Simulation summary

Calculations on a pair of neutral Cd and Re atoms in vacuum (lowest electronic state found, classical scattering by the repulsive part of the potential, by centre-of-mass energy) with scalar-relativistic PBE0 (remark: not checked against measurements) yield a momentum-transfer cross section (at 100 eV) of 5.42 Å², a momentum-transfer cross section (at 300 eV) of 3.48 Å², a momentum-transfer cross section (at 1000 eV) of 2.03 Å² and a momentum-transfer cross section (at 3000 eV) of 1.15 Å².
With scalar-relativistic ωB97M-V, we obtain for an isolated pair of neutral Kr and Mo atoms (lowest electronic state found, classical scattering by the repulsive part of the potential, by centre-of-mass energy) (remark: not checked against measurements) a momentum-transfer cross section (at 100 eV) of 4.91 Å², a momentum-transfer cross section (at 300 eV) of 3.05 Å², a momentum-transfer cross section (at 1000 eV) of 1.61 Å² and a momentum-transfer cross section (at 3000 eV) of 0.842 Å².
With scalar-relativistic r²SCAN, we obtain for a pair of neutral Ag and Hg atoms in vacuum (lowest electronic state found, classical scattering by the repulsive part of the potential, by centre-of-mass energy) (remark: not checked against measurements) a momentum-transfer cross section (at 100 eV) of 5.76 Å², a momentum-transfer cross section (at 300 eV) of 3.75 Å², a momentum-transfer cross section (at 1000 eV) of 2.15 Å² and a momentum-transfer cross section (at 3000 eV) of 1.21 Å².
With scalar-relativistic PBE0, we obtain for a pair of neutral C and Y atoms in vacuum (lowest electronic state found, classical scattering by the repulsive part of the potential, by centre-of-mass energy) (remark: not checked against measurements) a momentum-transfer cross section (at 100 eV) of 2.48 Å², a momentum-transfer cross section (at 300 eV) of 1.45 Å², a momentum-transfer cross section (at 1000 eV) of 0.662 Å² and a momentum-transfer cross section (at 3000 eV) of 0.285 Å².
With scalar-relativistic ωB97M-V, we obtain for a pair of neutral Mn and Ge atoms in vacuum (lowest electronic state found, classical scattering by the repulsive part of the potential, by centre-of-mass energy) (remark: not checked against measurements) a momentum-transfer cross section (at 100 eV) of 3.67 Å², a momentum-transfer cross section (at 300 eV) of 2.24 Å², a momentum-transfer cross section (at 1000 eV) of 1.15 Å² and a momentum-transfer cross section (at 3000 eV) of 0.587 Å².
With scalar-relativistic MP2, we obtain for a pair of neutral Ga and Y atoms in vacuum (lowest electronic state found, classical scattering by the repulsive part of the potential, by centre-of-mass energy) (remark: not checked against measurements) a momentum-transfer cross section (at 100 eV) of 4.26 Å², a momentum-transfer cross section (at 300 eV) of 2.59 Å², a momentum-transfer cross section (at 1000 eV) of 1.42 Å² and a momentum-transfer cross section (at 3000 eV) of 0.753 Å².
Calculations on a pair of neutral I and W atoms in vacuum (lowest electronic state found, classical scattering by the repulsive part of the potential, by centre-of-mass energy) with scalar-relativistic MP2 (remark: not checked against measurements) yield a momentum-transfer cross section (at 100 eV) of 5.81 Å², a momentum-transfer cross section (at 300 eV) of 3.75 Å² and a momentum-transfer cross section (at 1000 eV) of 2.13 Å².
Calculations on a pair of neutral Mn and Cd atoms in vacuum (lowest electronic state found, classical scattering by the repulsive part of the potential, by centre-of-mass energy) with scalar-relativistic CCSD(T) (remark: not checked against measurements; less sure, as one determinant describes the pair poorly) yield a momentum-transfer cross section (at 100 eV) of 4.38 Å², a momentum-transfer cross section (at 300 eV) of 2.61 Å², a momentum-transfer cross section (at 1000 eV) of 1.41 Å² and a momentum-transfer cross section (at 3000 eV) of 0.754 Å².
With scalar-relativistic PBE0, we obtain for a pair of neutral Be and Ir atoms in vacuum (lowest electronic state found, classical scattering by the repulsive part of the potential, by centre-of-mass energy) (remark: not checked against measurements) a momentum-transfer cross section (at 100 eV) of 2.34 Å², a momentum-transfer cross section (at 300 eV) of 1.34 Å², a momentum-transfer cross section (at 1000 eV) of 0.636 Å² and a momentum-transfer cross section (at 3000 eV) of 0.282 Å².
With scalar-relativistic Hartree-Fock, we obtain for a pair of neutral Rh and Au atoms in vacuum (lowest electronic state found, classical scattering by the repulsive part of the potential, by centre-of-mass energy) (remark: not checked against measurements) a momentum-transfer cross section (at 100 eV) of 5.40 Å², a momentum-transfer cross section (at 300 eV) of 3.50 Å², a momentum-transfer cross section (at 1000 eV) of 2.06 Å² and a momentum-transfer cross section (at 3000 eV) of 1.17 Å².
With scalar-relativistic ωB97M-V, we obtain for a pair of neutral S and Se atoms in vacuum (lowest electronic state found, classical scattering by the repulsive part of the potential, by centre-of-mass energy) (remark: not checked against measurements) a momentum-transfer cross section (at 100 eV) of 3.67 Å², a momentum-transfer cross section (at 300 eV) of 2.13 Å², a momentum-transfer cross section (at 1000 eV) of 1.05 Å² and a momentum-transfer cross section (at 3000 eV) of 0.500 Å².
With scalar-relativistic LDA, we obtain for a pair of neutral C and Pt atoms in vacuum (lowest electronic state found, classical scattering by the repulsive part of the potential, by centre-of-mass energy) (remark: not checked against measurements) a momentum-transfer cross section (at 100 eV) of 2.54 Å², a momentum-transfer cross section (at 300 eV) of 1.61 Å², a momentum-transfer cross section (at 1000 eV) of 0.822 Å² and a momentum-transfer cross section (at 3000 eV) of 0.385 Å².
With scalar-relativistic CCSD(T), we obtain for a pair of neutral I and Ba atoms in vacuum (lowest electronic state found, classical scattering by the repulsive part of the potential, by centre-of-mass energy) (remark: not checked against measurements) a momentum-transfer cross section (at 100 eV) of 6.88 Å² and a momentum-transfer cross section (at 300 eV) of 4.14 Å².
With scalar-relativistic LDA, we obtain for a pair of neutral Fe and Bi atoms in vacuum (lowest electronic state found, classical scattering by the repulsive part of the potential, by centre-of-mass energy) (remark: not checked against measurements) a momentum-transfer cross section (at 100 eV) of 4.75 Å², a momentum-transfer cross section (at 300 eV) of 3.03 Å², a momentum-transfer cross section (at 1000 eV) of 1.68 Å² and a momentum-transfer cross section (at 3000 eV) of 0.925 Å².
With scalar-relativistic CCSD(T), we obtain for a pair of neutral Ne and Hf atoms in vacuum (lowest electronic state found, classical scattering by the repulsive part of the potential, by centre-of-mass energy) (remark: not checked against measurements; less sure, as one determinant describes the pair poorly) a momentum-transfer cross section (at 100 eV) of 3.25 Å², a momentum-transfer cross section (at 300 eV) of 1.93 Å², a momentum-transfer cross section (at 1000 eV) of 1.01 Å² and a momentum-transfer cross section (at 3000 eV) of 0.503 Å².
With scalar-relativistic r²SCAN, we obtain for a pair of neutral Na and Ni atoms in vacuum (lowest electronic state found, classical scattering by the repulsive part of the potential, by centre-of-mass energy) (remark: not checked against measurements) a momentum-transfer cross section (at 100 eV) of 2.66 Å², a momentum-transfer cross section (at 300 eV) of 1.55 Å², a momentum-transfer cross section (at 1000 eV) of 0.729 Å² and a momentum-transfer cross section (at 3000 eV) of 0.337 Å².
Calculations on a pair of neutral Lu and Tl atoms in vacuum (lowest electronic state found, classical scattering by the repulsive part of the potential, by centre-of-mass energy) with scalar-relativistic ωB97M-V (remark: not checked against measurements) yield a momentum-transfer cross section (at 100 eV) of 5.81 Å², a momentum-transfer cross section (at 300 eV) of 3.76 Å², a momentum-transfer cross section (at 1000 eV) of 2.22 Å² and a momentum-transfer cross section (at 3000 eV) of 1.30 Å².
With scalar-relativistic r²SCAN, we obtain for an isolated pair of neutral As and In atoms (lowest electronic state found, classical scattering by the repulsive part of the potential, by centre-of-mass energy) (remark: not checked against measurements) a momentum-transfer cross section (at 100 eV) of 4.53 Å², a momentum-transfer cross section (at 300 eV) of 2.94 Å², a momentum-transfer cross section (at 1000 eV) of 1.65 Å² and a momentum-transfer cross section (at 3000 eV) of 0.863 Å².
With scalar-relativistic LDA, we obtain for a pair of neutral Li and Ir atoms in vacuum (lowest electronic state found, classical scattering by the repulsive part of the potential, by centre-of-mass energy) (remark: not checked against measurements) a momentum-transfer cross section (at 100 eV) of 2.01 Å², a momentum-transfer cross section (at 300 eV) of 1.13 Å², a momentum-transfer cross section (at 1000 eV) of 0.525 Å² and a momentum-transfer cross section (at 3000 eV) of 0.224 Å².
Calculations on a system of two uncharged Ti atoms in free space (lowest electronic state found, classical scattering by the repulsive part of the potential, by centre-of-mass energy) with scalar-relativistic LDA (remark: not checked against measurements) yield a momentum-transfer cross section (at 100 eV) of 2.99 Å², a momentum-transfer cross section (at 300 eV) of 1.81 Å², a momentum-transfer cross section (at 1000 eV) of 0.965 Å² and a momentum-transfer cross section (at 3000 eV) of 0.458 Å².
With scalar-relativistic r²SCAN, we obtain for an isolated pair of neutral H and Hf atoms (lowest electronic state found, classical scattering by the repulsive part of the potential, by centre-of-mass energy) (remark: not checked against measurements) a momentum-transfer cross section (at 100 eV) of 1.17 Å², a momentum-transfer cross section (at 300 eV) of 0.569 Å², a momentum-transfer cross section (at 1000 eV) of 0.222 Å² and a momentum-transfer cross section (at 3000 eV) of 0.0821 Å².
Calculations on a pair of neutral Rb and Cs atoms in vacuum (lowest electronic state found, classical scattering by the repulsive part of the potential, by centre-of-mass energy) with scalar-relativistic CCSD(T) (remark: not checked against measurements) yield a momentum-transfer cross section (at 100 eV) of 6.31 Å², a momentum-transfer cross section (at 300 eV) of 3.67 Å², a momentum-transfer cross section (at 1000 eV) of 1.91 Å² and a momentum-transfer cross section (at 3000 eV) of 0.999 Å².
With scalar-relativistic CCSD(T), we obtain for a pair of neutral B and Cu atoms in vacuum (lowest electronic state found, classical scattering by the repulsive part of the potential, by centre-of-mass energy) (remark: not checked against measurements) a momentum-transfer cross section (at 100 eV) of 1.79 Å², a momentum-transfer cross section (at 300 eV) of 1.02 Å², a momentum-transfer cross section (at 1000 eV) of 0.456 Å² and a momentum-transfer cross section (at 3000 eV) of 0.184 Å².
With scalar-relativistic r²SCAN, we obtain for a pair of neutral K and Tc atoms in vacuum (lowest electronic state found, classical scattering by the repulsive part of the potential, by centre-of-mass energy) (remark: not checked against measurements) a momentum-transfer cross section (at 100 eV) of 3.95 Å², a momentum-transfer cross section (at 300 eV) of 2.42 Å², a momentum-transfer cross section (at 1000 eV) of 1.29 Å² and a momentum-transfer cross section (at 3000 eV) of 0.630 Å².